DFT results

rhombohedral bismuth iron oxide (space group R3c) was studied in HSE, where its computed min. direct gap equals 3.43 eV.
Within r2SCAN+D4, AlC4N2H4Br3 (space group C2/c) is found to have a ΔEf of -0.40 eV atom⁻¹.